Calculated properties

We ran rev-vdW-DF2 on CH3CH2OH(ad) on a Rh(111) slab preloaded with 1.9 C5H4Et groups per nm² (cell cross-section 1.57 nm^2) and found that its longest carbon-hydrogen bond length in the adsorbate is 1.11 Å, its length of the C–C bond in the adsorbed state is 1.51 Å, its d(C–O) in the adsorbate is 1.43 Å and its d(O–H) in the adsorbate is 0.99 Å.